ε-Hf<sub>3</sub>N<sub>2</sub>, neutral hafnium-site vacancy (VHf) (6-fold site), 35-atom supercell by DFT (PBEsol) -> D(E) averaged from about 0.4 eV below to about 0.4 eV above E<sub>F</sub> 0.488 states/eV per atom
tetragonal HfZr<sub>4</sub>O<sub>10</sub> in #87, neutral oxygen-site vacancy (VO) (next to 4 Zr), 45-atom supercell by optB88-vdW -> total spin moment per cell 1.935 Bohr magnetons, largest on-site spin moment 0.169 Bohr magnetons
(110)-oriented 3C-aluminum nitride surface, film 6.2 angstroms in thickness by r2SCAN meta-GGA -> nearest-neighbor distance averaged over all atoms 1.817 Å, film thickness (nucleus to nucleus) 4.592 Å, shortest interatomic distance 1.780 Å
(100)-oriented orthorhombic Ti<sub>2</sub>SeS surface in #44, film 6.7 angstroms in thickness by DFT (PBE) -> VBM depth below vacuum 3.88 eV